DFT results

Compound, Case, Method, Remark, Result
"indium zinc oxide (amorphous, 5 In per 1 Zn)", "In atom (bonded to 5 O; 2.20 Å from the defect) at an O vacancy holding one H (charge +1; as H on metal; the missing O was bonded to 4 In; nearest metals In at 2.1 Å, In at 2.2 Å, In at 2.2 Å, In at 2.4 Å and In at 3.8 Å)", HSE06 on r²SCAN geometries, "such values missed their lab check, which had only other elements; a learned potential made the glass; includes a lasting rearrangement of the glass", nuclear quadrupole interaction constant C_Q(¹¹⁵In) 222 MHz
amorphous In-Zn oxide (In:Zn = 2:1), "In atom (bonded to 6 O at 2.07 to 2.31 Å), defect-free, quenched sample 5", HSE06 on r²SCAN geometries, "such values missed their lab check, which had only other elements; a learned potential made the glass", nuclear quadrupole interaction constant C_Q(¹¹⁵In) -166 MHz
amorphous In-Ga oxide (In:Ga = 3:1), "In atom (neighbours O at 2.12, 2.15, 2.21, 2.34, 2.48 and 2.61 Å; H at 1.87 Å; nearest metal In at 3.28 Å; 1.87 Å from the defect) at an O vacancy holding two H (charge 0; as two H on metals; the missing O was bonded to 3 In and 1 Ga; nearest metals In at 2.1 Å, Ga at 2.2 Å, In at 2.3 Å, In at 2.4 Å and In at 3.3 Å)", LAK on r²SCAN geometries, "such values missed their lab check, which had only other elements; a learned potential made the glass", nuclear quadrupole interaction constant C_Q(¹¹⁵In) -224 MHz; EFG tensor asymmetry 0.40
"indium gallium oxide (amorphous, 1 In per 2 Ga)", "In atom (bonded to 6 O; to 5 O without the defect; 3.89 Å from the defect) at an O vacancy (charge +2; the missing O was bonded to 3 In and 1 Ga; nearest metals In at 2.3 Å, In at 2.3 Å, Ga at 2.5 Å, In at 2.9 Å and Ga at 3.6 Å)", LAK on r²SCAN geometries, "such values missed their lab check, which had only other elements; a learned potential made the glass; includes a lasting rearrangement of the glass", nuclear quadrupole interaction constant C_Q(¹¹⁵In) 217 MHz